Simulation summary

- Nb2O5 (P-1), at 16 GPa: r2SCAN+rVV10 reciprocal of the direction-averaged inverse hole effective mass 1.067 m0